First-principles data

Q: What does PET-OMat-S (machine-learned potential) give for GaAlNSb (P3m1, no. 156)?
A: The lowest optical phonon at the zone centre (negative if imaginary) is 67.88 cm⁻¹.

Q: What does PET-OMat-S+D3(BJ) (machine-learned potential) give for ordered Mg0.5Zn0.5Se (P6_3mc, no. 186) (+1.2% (0001) biaxial strain)?
A: The lowest optical phonon at the zone centre (negative if imaginary) is 33.11 cm⁻¹.